Calculated properties

When amorphous InGaZnO4 of low density (5.24 g/cm³) is calculated with TASK (remark: a learned potential made the glass; not checked against measurements), the mean m<sub>e</sub>* is 0.339 m0.